DFT results

Calculations on a Co3PdNi(11-20) slab [R3m] (film 7.6 angstroms in thickness) with GGA-PBEsol yield a density of states N(E) averaged over approximately EF ± 0.2 eV of 1.094 states/eV per atom, a spin polarization near the Fermi level of -71.73 % and a largest on-site spin moment of 1.975 Bohr magnetons.
Calculations on Au3InGaSb [P21/m] with MACE-MPA-0 (machine-learned potential) yield a mean atomic volume of 21.3 Å³/atom.
With LDA+U+SOC, we obtain for a TlCrVI6(11-20) slab [P312] (film 3.5 angstroms in thickness) (remark: doubtful: a label or description may not fit the structure that was computed) an EA of 4.51 eV.
With GGA-PBEsol, we obtain for a neutral Hg vacancy (site 1 of 4) in CdHg4Se3Te2 [Cm] (30-atom cell, from the pure elements) (remark: doubtful) an energy of formation of 1.80 eV.
With HISS, we obtain for a Zr4TiZn(100) slab [Cmmm] (film 10.8 angstroms in thickness) a density of states N(E) averaged over approximately EF ± 0.2 eV of 0.930 states/eV per atom.
With TM, we obtain for the (10-11) surface of Y2Pd4Sn [R-3m] (11.6 Å film) a density of states N(E) averaged over approximately EF ± 0.2 eV of 0.557 states/eV per atom.
Calculations on ZnHfN2 [I-42d] with HSE06 hybrid DFT yield an electron band mass of 0.59 m_e.
Calculations on Cl substituting for S in NbMo3SSe7 [P3m1] (1 in 4) with r²SCAN+rVV10 yield a ΔE_sub of 0.69 eV.
Calculations on a neutral vacancy on the O sublattice (v(O)) in V2OF4 [P-1] (supercell size: 28 atoms) with HSE06 hybrid DFT yield a calculated width of the largest electronic gap close to EF of 2.355 eV, a calculated gap between the highest occupied and lowest unoccupied levels of 2.355 eV, a total spin magnetic moment of the cell of 18 Bohr magnetons and a largest on-site spin moment of 2.378 Bohr magnetons.
Calculations on an In5AlAs6(10-10) slab [P31m] (film 6.4 angstroms in thickness) with mTASK yield an EA of 3.36 eV.
Calculations on a neutral Au antisite on the Ni site (Au(Ni)) (site 2 of 3) in Ni3Au3InSn5 [P3m1] (36-atom cell, chemical potentials of the pure elements) with AM05 (remark: doubtful: it includes the strain energy of another functional's geometry) yield an energy of formation of 0.43 eV.
Calculations on Ag3BiO4 [P-43n] with r2SCAN meta-GGA yield a ΘD (elastic) of 158.7 K.
With optB88-vdW, we obtain for TaVSi [P-62m] a density of states N(E) averaged over approximately EF ± 0.4 eV of 0.845 states/eV per atom, a spin polarization near the Fermi level of -10.48 % and a largest on-site spin moment of 0.697 Bohr magnetons.
Calculations on a Hf2Zr2NbN5(010) slab [Imm2] (film 9.0 angstroms in thickness) with GGA-PBEsol yield a WF of 2.42 eV.
With vdW-DF-cx, we obtain for a neutral Rh vacancy in BaIrRhSi2 [I-4m2] (25-atom cell) a density of states N(E) averaged over approximately EF ± 0.4 eV of 0.316 states/eV per atom.
With HSE06 hybrid DFT, we obtain for I at the Te position (I(Te)) (4-fold site) in Sc3Te4 [Pbam] (1 out of 16) a ΔE_sub of 0.53 eV.